DFT results

With DFT (r2SCAN), we obtain for wurtzite ZnO with Ca on 8.33% of the cation sites ((0001) film at 0% biaxial strain, one quasi-random Zn44Ca4O48 cell) (remark: not checked against measurements) an ε<sub>⊥</sub>(0) relative to c at fixed strain of 8.63 and a κ<sub>33</sub> (static, fixed strain) of 9.78.

Calculations on the insertion TiI₄(g) + SiH₂(g) → Ti(SiH₂I)I₃(g) with ωB97M-V//ωB97X-D3(BJ) (remark: this method missed its lab check on transition metals' reaction enthalpies) yield a molar reaction enthalpy Δ<sub>r</sub>H at T = 298 K of -168.0 kJ mol⁻¹, a ΔG<sub>r</sub> at 1 bar and 100 °C of -115.9 kJ mol⁻¹, a ΔG<sub>r</sub> at 1 bar and 200 °C of -101.2 kJ mol⁻¹, a ΔG<sub>r</sub> at 1 bar and 300 °C of -86.5 kJ mol⁻¹ and a ΔG<sub>r</sub> at 1 bar and 400 °C of -71.9 kJ mol⁻¹.

With PBE0-D3(BJ)//ωB97X-D3(BJ), we obtain for the ligand-exchange pathway from MoOCl<sub>3</sub> + AlH<sub>3</sub> to MoH(O)Cl<sub>2</sub> + AlH<sub>2</sub>Cl in the gas phase (remark: not checked against measurements) a molar reaction enthalpy Δ<sub>r</sub>H at T = 298 K of -72.9 kJ mol⁻¹.

With DFT (r2SCAN), we obtain for the point defect Rh<sub>Ga</sub> in rhombohedral zinc indium gallium oxide ZnInGaO<sub>4</sub> (#160) a nearest-neighbour Rh–O distance, charge state -1 of 2.04 angstrom and a magnitude of the Rh displacement from its lattice site for defect charge -1 of 0.25 angstrom.

Calculations on the reaction Co(tmeda)* → Co(CH3N(CH2)CH2CH2N(CH3)CH3)* + H* on Co/Si-terminated CoSi(100) (tmeda: tetramethylethylenediamine) with rev-vdW-DF2 (remark: this method missed its lab check) yield a forward activation barrier from the adsorbed reactant of 0.52 eV.

Calculations on rhenium interstitial in amorphous WN (relaxation started from the biggest holes in the network, averaged over sites) with DFT (r2SCAN) (remark: this method missed its lab check; a learned potential made the glass; the glass settled further at some sites; some hops don't start from their lowest state; single hops understate the barrier to diffusion) yield a smallest single-jump activation barrier of 1.75 eV and an E<sub>sol</sub> at the TS of the minimum-barrier hop (vs. bulk Re) of 2.68 eV.

With hybrid DFT (HSE06), we obtain for Lu on Hf's site in monoclinic HfO2 (P21/c) (net spin 2 μB at charge +1 and 1 μB at charge 0) (remark: the same atoms are lower as another defect; the host itself traps this carrier about as well) a charge-state transition level (+1/0) referenced to the VBM of 0.28 eV and a charge-state transition level (+1/0) under the CBM of 5.44 eV.

With DFT (r2SCAN), we obtain for an unsupported nanowire of diameter 0.92 nm with its axis along [110], made of tetragonal tantalum phosphide TaP (#109) (modeled as a periodic Ta<sub>10</sub>P<sub>10</sub> cell of 20 atoms) (remark: not checked against measurements) an E − E<sub>bulk</sub> per atom at 0 K of 1.027 eV atom⁻¹ and a (E − E<sub>bulk</sub>)/A at 0 K (A the nominal surface area) of 2.41 J/m^2.